In2Ga3P4As in Cm; LDA; electron effective mass 0.05 mₑ
trigonal InSbSSe₂ in P3m1, atomically thin sheet, number of layers: 2; rVV10; electron effective mass 0.19 mₑ
monoclinic BiSnSbTe₄ in P2/m, atomically thin sheet, number of layers: 2; rVV10; electron effective mass 0.10 mₑ
orthorhombic AuLaSrSTe₂ in Cmcm; PBEsol (remark: doubtful: two programs disagree under PBEsol); electron effective mass 0.43 mₑ
monoclinic Mo₂WSe₃Te₃ in Cm, atomically thin sheet, number of layers: 2; MS0 (remark: doubtful); electron effective mass 0.48 mₑ
monoclinic Ag₃CuAc₄O₄SeS₃ in Cm; PBEsol; electron effective mass 0.23 mₑ
ZnIn2Se2S2 in Cmm2; PBEsol; electron effective mass 0.14 mₑ
triclinic ordered Sr₀.₅Ca₂.₅IrO₆ in P1; r²SCAN (remark: doubtful); electron effective mass 1.41 mₑ
orthorhombic MoSeTe in Imm2; LDA; electron effective mass 0.61 mₑ
orthorhombic InSbSe₃ in Cmc2₁, atomically thin sheet, number of layers: 2; TM; electron effective mass 0.31 mₑ
Cs2K2CdAsP in R3m; LDA; electron effective mass 0.28 mₑ
rhombohedral Sb₂ScAlO₆ in R3m; r2SCAN+rVV10; electron effective mass 0.50 mₑ
monoclinic Al₄In₂Te₅Se in Cm; r2SCAN+D3(BJ); electron effective mass 0.29 mₑ
orthorhombic IrPTe in Pmn2₁; SOGGA; electron effective mass 0.49 mₑ
monoclinic Pb₃SSeTe in P2₁/m; WC; electron effective mass 0.15 mₑ
trigonal SnInYBr₆ in P312; r²SCAN; electron effective mass 1.15 mₑ
BaTeI in Immm; r²SCAN; electron effective mass 0.40 mₑ
CuCdAlS3 in Cm; r2SCAN+D3(BJ)-ATM; electron effective mass 0.21 mₑ
Sb6S4Se2Te3 in Cm, sheet, 1 layer; r2SCAN+rVV10; electron effective mass 0.14 mₑ
Al5As3PSb in Cm; PBEsol (remark: doubtful); electron effective mass 0.32 mₑ
triclinic ordered Li₂CdSiSe₀.₅S₂.₅Te in P1; PBEsol; electron effective mass 0.24 mₑ
rhombohedral Lu₂CCl₂ in R-3m, atomically thin sheet, number of layers: 2; TM; electron effective mass 0.31 mₑ
monoclinic ordered Al₂Se₁.₅S₁.₅ in Cm; LMBJ; electron effective mass 0.64 mₑ
CsRb2Ag3Sb2 in R-3m; r²SCAN; electron effective mass 0.33 mₑ
Ba2SnSiS6 in C2; mTASK; electron effective mass 0.94 mₑ
rhombohedral ZrSnO₃ in R-3; r²SCAN (remark: doubtful); electron effective mass 0.96 mₑ
trigonal Sb₄Te₃SeBr₄ in P3m1; optB86b-vdW; electron effective mass 0.21 mₑ
monoclinic CrCoS₂Br₂ in P2₁/m; r2SCAN+rVV10; electron effective mass 0.68 mₑ
trigonal RhSrO₆At in P312; SCAN; electron effective mass 1.39 mₑ
monoclinic PbNa₂K₂O₄ in C2/m; PBEsol; electron effective mass 0.35 mₑ
monoclinic ordered CsI₀.₅Br₁.₅ in Cm; r²SCAN (remark: doubtful); electron effective mass 1.20 mₑ
trigonal SnBa₂Te₃ in P-3m1; PBEsol; electron effective mass 0.24 mₑ